Simulation summary

Calculations on BaSrZnWO<sub>6</sub> (space group F-43m, cubic) with DFT-PBEsol yield a highest zone-centre vibration of the computed cell of 834.3 cm⁻¹.

With DFT-PBE, we obtain for ordered AlAs<sub>0.5</sub>P<sub>0.5</sub> (space group P-4m2, tetragonal) a highest zone-centre vibration of the computed cell of 403.8 cm⁻¹ and an energy of mixing from AlP and AlAs in the F-43m structure of 7.914 meV/atom.

Calculations on LaLuN<sub>2</sub> (space group P4/mmm, tetragonal) with DFT (LDA) yield a highest zone-centre vibration of the computed cell of 432.4 cm⁻¹.

Calculations on W2S5O (space group I4/mmm) with PET-MAD-S 1.6 (machine-learned potential) yield a highest zone-centre vibration of the computed cell of 661.6 cm⁻¹.

With rigid-ion Morse (force field), we obtain for titanium dioxide (space group P3<sub>1</sub>21, trigonal) a highest zone-centre vibration of the computed cell of 951.9 cm⁻¹.

With DFT (LDA), we obtain for Zn<sub>4</sub>SO<sub>3</sub> (space group P-43m, cubic) a highest zone-centre vibration of the computed cell of 498.3 cm⁻¹.

Calculations on K4Pb2P2BrCl (space group Immm) with PW91 (remark: doubtful: the k-mesh, or the interpolation on it, may be too coarse) yield a highest zone-centre vibration of the computed cell of 280.8 cm⁻¹.

Calculations on Na8TiSn3O12 (space group C2) with DFT-PBEsol yield a highest zone-centre vibration of the computed cell of 583.3 cm⁻¹ and an energy of mixing from Na2TiO3 and Na2SnO3 in the C2/c structure of 13.38 meV/atom.

Calculations on HfTiGe<sub>2</sub>O<sub>8</sub> (space group Immm, orthorhombic) with PET-MAD-S 1.6 (machine-learned potential) yield a highest zone-centre vibration of the computed cell of 839.4 cm⁻¹ and an energy of mixing from TiGeO4 and HfGeO4 in the Cmmm structure of 5.677 meV/atom.

With DFT-r2SCAN, we obtain for LiH<sub>2</sub>N (space group Fddd, orthorhombic) a highest zone-centre vibration of the computed cell of 3503 cm⁻¹.

Calculations on molybdenum trioxide (space group Ama2, orthorhombic) with PBE+D3(BJ) yield a highest zone-centre vibration of the computed cell of 965.4 cm⁻¹.

Calculations on ZrGeSi<sub>4</sub>O<sub>12</sub> (space group C222, orthorhombic) with rigid-ion Morse (force field) yield a highest zone-centre vibration of the computed cell of 1101 cm⁻¹.

With PET-OMAD-S (machine-learned potential), we obtain for SnSiS3 (space group R3c) a highest zone-centre vibration of the computed cell of 609.9 cm⁻¹.

Calculations on cubic barium titanate with DFT-PBEsol yield a highest zone-centre vibration of the computed cell of 738.5 cm⁻¹.

With DFT-r2SCAN, we obtain for Cd4Se2STe (space group Pmm2) a highest zone-centre vibration of the computed cell of 262.3 cm⁻¹ and an energy of mixing from Cd4S3Te and Cd4Se3Te in the Pmm2 structure of -0.025 meV/atom.

Calculations on HfSn<sub>3</sub>S<sub>8</sub> (space group P-3m1, trigonal) with r2SCAN+D3(BJ) yield a highest zone-centre vibration of the computed cell of 339.5 cm⁻¹ and an energy of mixing from HfS2 and SnS2 in the P-3m1 structure of 47.98 meV/atom.

Calculations on lithium antimonide (space group Immm, orthorhombic) with SevenNet-l3i5+D3(BJ) (machine-learned potential) yield a highest zone-centre vibration of the computed cell of 376.8 cm⁻¹.

With DFT-r2SCAN, we obtain for ordered Cs<sub>0.25</sub>K<sub>0.75</sub>F (space group Pm-3m, cubic) a highest zone-centre vibration of the computed cell of 250.3 cm⁻¹ and an energy of mixing from CsF and KF in the Fm-3m structure of 57.32 meV/atom.

With DFT-PBEsol, we obtain for Cd<sub>3</sub>F<sub>2</sub>BrCl<sub>3</sub> (space group Fmm2, orthorhombic) a highest zone-centre vibration of the computed cell of 483.6 cm⁻¹.

With r2SCAN+D4, we obtain for ordered Na<sub>0.25</sub>Li<sub>0.75</sub>F (space group Pm-3m, cubic) a highest zone-centre vibration of the computed cell of 495.3 cm⁻¹ and an energy of mixing from LiF and NaF in the Fm-3m structure of 74.95 meV/atom.

With SevenNet-l3i5 (machine-learned potential), we obtain for a two-dimensional structure of B<sub>2</sub>CS a highest zone-centre vibration of the computed cell of 816.5 cm⁻¹.

With MACE-MPA-0 (machine-learned potential), we obtain for calcium ruthenium trioxide (space group I4/mcm, tetragonal) a highest zone-centre vibration of the computed cell of 660.7 cm⁻¹.

Calculations on Ca4Cl5F3 (space group P-43m) with DFT-PBEsol yield a highest zone-centre vibration of the computed cell of 286.0 cm⁻¹.

With DFT (LDA), we obtain for normal spinel magnesium orthostannate a highest zone-centre vibration of the computed cell of 704.3 cm⁻¹.